We ran RPBE//r2SCAN+rVV10 on the reaction O-AlBr2* + H → O-AlBr* + HBr (ligand's removal by a hydrogen atom; following O-H* + AlBr3 → O-AlBr2* + HBr; the grafted Al is bonded to one O and one OH of the surface) on α-cristobalite SiO2(101) with a single-silanol surface concentration of 4.9 × 10¹⁴ cm⁻² (simulation box cross-sectional area: 1.63 nm2) (remark: not checked against measurements; no other adsorption site was searched) and found that its adsorption energy before reaction (negative if bound) is 0.09 eV.
We ran r2SCAN+rVV10 on the reaction O-H* + MoO2Cl2 → O-MoO2Cl* + HCl (first ligand exchange) on Si(111), with one OH on each top Si atom (slab model with a 1.15 nm² lateral cell) (remark: not checked against measurements) and found that its adsorption energy before reaction (negative if bound) is -0.97 eV, its reaction energy (from the separated reactants to the separated products) is -0.39 eV, its reaction energy (from the separated reactants to the adsorbed products, before desorption) is -0.77 eV and its desorption energy of the gaseous product is 0.37 eV.